Computed values

Within hybrid DFT (HSE06), N_O in low-density a-InGaZnO4 (5.24 g/cm³) (parent site O, CN = 3: Zn (2.00 Å), In (2.04 Å), In (2.05 Å)) (remark: a learned potential made the glass; not checked against measurements, and a related check on crystals missed; one site in one model) is found to have a reaction energy for filling the oxygen vacancy with ½N2 (charge state 0 → -1, Fermi level at the CBM, negative if favorable) of 0.95 eV and a reaction energy for filling the oxygen vacancy with ½N2 (charge state +2 → -1, Fermi level at the CBM, negative if favorable) of 0.69 eV.